At the TASK level, O interstitial near the o-Hf0.5Zr0.5O2(100)/a-SiO2 interface (0.4 Å into the orthorhombic Hf0.5Zr0.5O2 from interface 1, bonded to 1 Hf + 2 O at charge +2, bonded to 1 Hf + 1 Si + 1 Zr at charge -2) (remark: one site in one model; the defect moves or rebonds away from this site; the same calculation in HSE06 missed its lab check) shows a thermodynamic transition level (0/-2) with respect to the valence band maximum of orthorhombic Hf0.5Zr0.5O2 of 1.14 eV.